Computed values

Ge2 Sc7 Te2 (Imm2, #44) (uniaxially strained by +1.5% along [001]) was studied in PET-MAD-S 1.6 (machine-learned potential), where its atomic volume equals 22 Å^3/atom.